r2SCAN predicts that W₄Ru (I4/mmm) (at the lattice parameters of W₄Ag) has a theoretical band gap of 0.00 eV.
HSE06 predicts that FeTaO₄ (F222) has a theoretical band gap of 3.55 eV.
LC-ωPBE predicts that AlBP₂ (Pmn2₁) has a theoretical band gap of 5.81 eV.
HSE06 predicts that CaBiO₂Cl (Cmcm) (at the lattice parameters of PbBiO₂Cl) has a theoretical band gap of 4.59 eV.
vdW-DF3-opt1 predicts that MgZrIrAl (F-43m) has a theoretical band gap of 0.92 eV.
HSE06 predicts that HgBeZn₂S₂Se₂ (P2) (+4.5% [001]/[010] shear strain) has a theoretical band gap of 2.06 eV.
r2SCAN gives HgF2 (Pnma) (+2% uniaxial strain along [100]) a theoretical band gap of 1.36 eV.
SCAN predicts that ZrTa2GaC2 (P63mc) has a theoretical band gap of 0.00 eV.
LDA gives normal spinel MgGa₂O₄ a theoretical band gap of 3.29 eV.
HSE12s predicts that La3Rh2In3 (P-62m) (on the lattice of Sc3Rh2In3) has a theoretical band gap of 0.00 eV.
HISS+SOC predicts that NbTa₂W₃ (Cmm2) has a theoretical band gap of 0.00 eV.
OFR2 predicts that NaLuS₂ (R-3m) (+1.5% isotropic strain within the (0001) plane) has a theoretical band gap of 2.44 eV.
LDA gives ordered Sc₂Si₀.₅Ge₀.₅S (I-4m2) a theoretical band gap of 0.00 eV.
As measured, unstrained BaO (cubic, Fm-3m) has a band gap of 3.8 eV (300 K). DD-r2SCANH gives rock-salt BaO (Fm-3m) (+1% isotropic strain within the (110) plane) a theoretical band gap of 4.18 eV.
M05-2X gives c-Na₃SbS₄ a theoretical band gap of 5.69 eV.
HSE06 predicts that ordered Mg₀.₈Zn₀.₂S₀.₄Se₀.₂Te₀.₄ (Cm) has a theoretical band gap of 2.50 eV.